At the transition-state theory on r²SCAN+rVV10 (no better than guessing on published processes) level, the initial uptake of MoO2Br2 after the inhibitor bis(dimethylamino)dimethylsilane (100 Pa; a layer with a one-molecule gap in each cell wherever it stays) on bare Mo(110) versus amorphous SiO2 with 4.1 OH per nm² (precursor at 10 Pa) (remark: this method missed its lab check on sticking probabilities; first steps on ideal surfaces, not a film's selectivity; one patch of a glass that a learned potential made; the slab has a lower form; this approach missed its lab check on selectivity; uptake on Mo(110) is rough) shows a log10[uptake rate on Mo(110) / uptake rate on SiO₂] at 250 °C of 4.4.